{"formula": "LaNa3Te3", "sg": "R-3", "xc": "rMGGAC", "calculated Eg [eV]": 2.88}
{"formula": "MgAl2Se2Te2", "sg": "C2", "xc": "hybrid DFT (HSE06)", "calculated Eg [eV]": 2.80}
{"formula": "Ti5Al3", "sg": "Cmmm", "xc": "hybrid DFT (HSE06)", "calculated Eg [eV]": 0.00}
{"formula": "Na6Si2O7", "sg": "P2/c", "xc": "GW (G0W0@r²SCAN)", "calculated Eg [eV]": 6.25}
{"formula": "SrTa2As2O11", "sg": "Cm", "case": "on the lattice of SrTa2V2O11", "xc": "hybrid DFT (HSE06)", "calculated Eg [eV]": 4.15}
{"formula": "Fe13Ga3", "sg": "Amm2", "case": "at 10 GPa", "xc": "DFT-LDA", "calculated Eg [eV]": 0.00}
{"formula": "C7H7N5O2S", "sg": "P-1", "case": "at 6 GPa", "xc": "HSE06+D3(BJ)", "calculated Eg [eV]": 4.42}
{"formula": "Rh8Ge", "sg": "I4/mmm", "case": "+3% biaxial strain in the (110) plane", "xc": "hybrid DFT (HSE06)", "calculated Eg [eV]": 0.00}
{"formula": "RbPbP", "sg": "P63mc", "xc": "GW (G0W0@PBE)", "remark": "doubtful: the step to a band edge, which was taken from another method's bands, may not hold here", "calculated Eg [eV]": 0.58}
{"formula": "NbIrCuAl5", "sg": "P3m1", "xc": "DFT (r2SCAN)", "calculated Eg [eV]": 0.00}
{"formula": "Cd2MgWO6", "sg": "P21/c", "case": "on the lattice of Ca2MgWO6", "xc": "hybrid DFT (HSE06)", "calculated Eg [eV]": 3.95}
{"formula": "MgZnLa2Ge2", "sg": "Immm", "case": "on the lattice of MgZnLa2Sn2", "xc": "hybrid DFT (HSE06)", "calculated Eg [eV]": 0.00}